First-principles data

rhombohedral Ru2Co2PtSi10 (R3m, rhombohedral)
functional: MACE-MPA-0 (machine-learned potential)
lowest zone-center optical phonon frequency (negative if imaginary): 38.20 1/cm

rhombohedral RuCo3Si4 (R3, rhombohedral)
functional: PBEsol
total magnetic moment per atom: 0.1 μB/atom

ScPb2TaO6 (Pmm2)
functional: MACE-MPA-0+D3(BJ) (machine-learned potential)
E_f: -2.6 eV/atom

hexagonal ZrRuSi (P-62m, hexagonal)
functional: r2SCAN
DOS within ~0.2 eV of EF: 0.403 states/eV per atom